Computed values

Formula & Space group & Theory & (ρλ)_max (worst transport axis) [×10⁻¹⁶ Ω m²] \\
\hline
YInBi$_{2}$ & P4/mmm & r2SCAN+rVV10 & 10.9 \\